{"formula": "Rh3Pt", "sg": "I4/mmm", "case": "neutral Rh vacancy (site 1 of 2), 32-atom cell", "xc": "DFT (r2SCAN)", "density of states within about 0.4 eV of the Fermi level [states/eV per atom]": 1.466}
{"formula": "lanthanum copper oxide", "sg": "Cmce", "case": "manganese-on-copper substitution (Mn_{Cu}), 1 in 4", "xc": "hybrid DFT (HSE06)", "remark": "doubtful: the cells may be in different spin or electronic states, so their differences needn't come from the stated change", "density of states within about 0.4 eV of the Fermi level [states/eV per atom]": 0.001}
{"formula": "B2 RuV", "sg": "Pm-3m", "case": "hafnium-on-ruthenium substitution (Hf_{Ru}), 25% Hf", "xc": "WC", "density of states within about 0.4 eV of the Fermi level [states/eV per atom]": 0.847}
{"formula": "NbZr2CN2", "sg": "I4/mmm", "case": "neutral zirconium vacancy (V_{Zr}), 30-atom cell", "xc": "r²SCAN+SOC", "density of states within about 0.4 eV of the Fermi level [states/eV per atom]": 0.237}
{"formula": "Mo3TiSe7Te", "sg": "P1", "xc": "optB88-vdW", "density of states within about 0.4 eV of the Fermi level [states/eV per atom]": 0.415}
{"formula": "Sr4Mg4GaSiSn2", "sg": "Pm", "xc": "hybrid DFT (HSE06)", "density of states within about 0.4 eV of the Fermi level [states/eV per atom]": 0.220}
{"formula": "Co3Ni5Cu2", "sg": "P3m1", "case": "Fe substituting for Co (site 3 of 3), 8.33% Fe", "xc": "OFR2", "density of states within about 0.4 eV of the Fermi level [states/eV per atom]": 1.028, "spin polarisation near the Fermi level [%]": -67.52, "net spin moment of the cell [μB]": 35.46, "largest spin moment on one atom [μB]": 2.779}
{"formula": "GaRhMg", "sg": "P31m", "case": "neutral gallium vacancy (V_{Ga}), 27-atom cell", "xc": "OFR2", "density of states within about 0.4 eV of the Fermi level [states/eV per atom]": 0.411}
{"formula": "Al5IrHf", "sg": "P4/mmm", "case": "neutral hafnium on the iridium site (Hf_{Ir}), 56-atom cell", "xc": "optB88-vdW", "density of states within about 0.4 eV of the Fermi level [states/eV per atom]": 0.370}
{"formula": "Mg3NiIn3Ge2", "sg": "P31m", "xc": "DFT-PBEsol", "density of states within about 0.4 eV of the Fermi level [states/eV per atom]": 0.341}
{"formula": "Au", "sg": "Im-3m", "case": "Sn substituting for Au, 1 in 54", "xc": "optB88-vdW", "density of states within about 0.4 eV of the Fermi level [states/eV per atom]": 0.314}
{"formula": "NaCl-type indium(II) telluride", "xc": "HSE12s", "density of states within about 0.4 eV of the Fermi level [states/eV per atom]": 0.401}
{"formula": "Ta3WCo8", "sg": "P3m1", "case": "Ti substituting for Ta (next to 12 Co, 1 Ta and 3 W), 1 in 9", "xc": "DFT (r2SCAN)", "density of states within about 0.4 eV of the Fermi level [states/eV per atom]": 1.372}
{"formula": "Sn2InCu2Ag3", "sg": "Pm", "case": "cadmium-on-silver substitution (Cd_{Ag}) (next to 2 Ag, 4 Cu, 2 In and 3 Sn), 1 in 12", "xc": "r²SCAN+D3(BJ)-ATM+SOC", "density of states within about 0.4 eV of the Fermi level [states/eV per atom]": 0.310}
{"formula": "Y2BiO2", "sg": "I4/mmm", "case": "Ga substituting for Bi, 1 in 5", "xc": "DFT-PBEsol", "density of states within about 0.4 eV of the Fermi level [states/eV per atom]": 0.244}
{"formula": "InHg10Ba3", "sg": "C2/m", "case": "gold-on-mercury substitution (Au_{Hg}) (10-fold site), 1 in 20", "xc": "hybrid DFT (HSE06)", "density of states within about 0.4 eV of the Fermi level [states/eV per atom]": 0.441}
{"formula": "Pb2Zr6O", "sg": "P4/mnc", "xc": "hybrid DFT (HSE06)", "density of states within about 0.4 eV of the Fermi level [states/eV per atom]": 0.495}
{"formula": "AlPt3Sc2", "sg": "R-3m", "case": "hafnium-on-scandium substitution (Hf_{Sc}), 6.25% Hf", "xc": "hybrid DFT (HSE06)", "density of states within about 0.4 eV of the Fermi level [states/eV per atom]": 0.372}
{"formula": "Mn5Si3-type Zr5Si3", "case": "calcium-on-zirconium substitution (Ca_{Zr}) (8-fold site), 10% Ca", "xc": "DFT (LDA)", "density of states within about 0.4 eV of the Fermi level [states/eV per atom]": 0.632}
{"formula": "Cu4PdSb", "sg": "F-43m", "case": "neutral antimony on the copper site (Sb_{Cu}), 24-atom cell", "xc": "r²SCAN+SOC", "density of states within about 0.4 eV of the Fermi level [states/eV per atom]": 0.268}
{"formula": "GaCo3Ti2", "sg": "P-3m1", "xc": "WC", "density of states within about 0.4 eV of the Fermi level [states/eV per atom]": 0.657, "spin polarisation near the Fermi level [%]": 32.34, "largest spin moment on one atom [μB]": 0.825}
{"formula": "CaTi2O4", "sg": "Cmcm", "case": "Cu substituting for Ca, 1 in 6", "xc": "DFT (r2SCAN)", "density of states within about 0.4 eV of the Fermi level [states/eV per atom]": 0.404}
{"formula": "Ca2AgAl7", "sg": "P-4m2", "case": "Cu substituting for Ag, 1 in 4", "xc": "DFT-PBEsol", "density of states within about 0.4 eV of the Fermi level [states/eV per atom]": 0.270}
{"formula": "Nb3C2", "sg": "R-3c", "case": "neutral hydrogen interstitial defect (H_{i}), 40-atom cell", "xc": "DFT-PBEsol", "density of states within about 0.4 eV of the Fermi level [states/eV per atom]": 0.428}
{"formula": "Ni3Co3Cr2", "sg": "Pmmm", "case": "iron-on-nickel substitution (Fe_{Ni}) (next to 6 Co, 4 Cr and 2 Ni), 1 in 12", "xc": "r²SCAN+rVV10", "density of states within about 0.4 eV of the Fermi level [states/eV per atom]": 1.178, "spin polarisation near the Fermi level [%]": 23.98, "net spin moment of the cell [μB]": 35.65, "largest spin moment on one atom [μB]": 2.805}
{"formula": "Au2V4CN", "sg": "P-3m1", "case": "oxygen-on-carbon substitution (O_{C}), 1 in 4", "xc": "DFT-PBEsol", "density of states within about 0.4 eV of the Fermi level [states/eV per atom]": 0.668}
{"formula": "Co2USi2", "sg": "Fmmm", "case": "neutral uranium vacancy (V_{U}), 30-atom cell", "xc": "DFT-PBEsol", "remark": "doubtful", "density of states within about 0.4 eV of the Fermi level [states/eV per atom]": 1.471, "net spin moment of the cell [μB]": 2.249, "largest spin moment on one atom [μB]": 1.331}
{"formula": "GaZn3O4", "sg": "I-42m", "case": "neutral gallium on the zinc site (Ga_{Zn}) (site 1 of 2), 32-atom cell", "xc": "DFT (r2SCAN)", "density of states within about 0.4 eV of the Fermi level [states/eV per atom]": 0.101}
{"formula": "W3V3N4", "sg": "P4mm", "xc": "r²SCAN-L", "density of states within about 0.4 eV of the Fermi level [states/eV per atom]": 0.502}
{"formula": "ZnNiCoTi", "sg": "I-4m2", "case": "manganese-on-cobalt substitution (Mn_{Co}), 1 in 8", "xc": "DFT-PBEsol", "density of states within about 0.4 eV of the Fermi level [states/eV per atom]": 0.607}
{"formula": "iridium(IV) oxide", "sg": "P4_2/mnm", "case": "cadmium-on-iridium substitution (Cd_{Ir}), 1 in 8", "xc": "hybrid DFT (HSE06)", "density of states within about 0.4 eV of the Fermi level [states/eV per atom]": 0.321}
{"formula": "hcp Al", "sg": "P63/mmc", "case": "Zn substituting for Al, 1 in 48", "xc": "DFT-PBEsol", "density of states within about 0.4 eV of the Fermi level [states/eV per atom]": 0.433}